Computed values

Crystal  Symmetry  System  Method  N(E) within ~0.4 eV of E_F [states/eV per atom]
SrMg2InSn  I4mm, #107  sodium on the strontium site (Na_Sr), 1 out of 9  DFT-PBEsol  0.280